## AgAlIn<sub>2</sub> (space group Amm2)
mBEEF results
electronic density of states near the Fermi level (within about 0.2 eV): 0.364 states/eV per atom
average Fermi velocity: 11.13 10⁵ m/s

## Pt<sub>3</sub>Rh (space group P-6m2)
LDA results
electronic density of states near the Fermi level (within about 0.2 eV): 1.798 states/eV per atom
average Fermi velocity: 3.048 10⁵ m/s

## TiNi<sub>2</sub>In (space group Fm-3m)
PBEsol results
electronic density of states near the Fermi level (within about 0.2 eV): 0.865 states/eV per atom
average Fermi velocity: 2.919 10⁵ m/s
isotropically averaged Drude plasma energy: 3.763 eV
directionally averaged resistivity–mean free path product: 10.41 10⁻¹⁶ Ω m²

## ordered TiS0.5Se0.5Te (space group P3m1, #156), -3.6% (0001) biaxial strain
rVV10 results
electronic density of states near the Fermi level (within about 0.2 eV): 0.511 states/eV per atom
elastic strain energy: 23.00 meV/atom
average in-plane stress (σ<sub>xx</sub> + σ<sub>yy</sub>)/2 (tensile > 0): -4.251 GPa

## TiP (space group P-6m2)
r²SCAN+SOC results
electronic density of states near the Fermi level (within about 0.2 eV): 0.328 states/eV per atom
maximum local spin moment: 0.614 μ_B
maximum absolute site-resolved orbital moment m<sub>orb</sub>: 0.014 μ_B

## La<sub>4</sub>RuCu (space group Cmmm), on the lattice of La4RuIr
HSEsol results
electronic density of states near the Fermi level (within about 0.2 eV): 1.148 states/eV per atom

## Fe<sub>2</sub>Pd<sub>4</sub>CuPt (space group Cmmm)
AM05 results
electronic density of states near the Fermi level (within about 0.2 eV): 0.712 states/eV per atom
spin polarization P close to the Fermi level: -39.67 %
maximum local spin moment: 3.207 μ_B

## CV<sub>2</sub> (space group P-3m1)
AM05 results
electronic density of states near the Fermi level (within about 0.2 eV): 0.554 states/eV per atom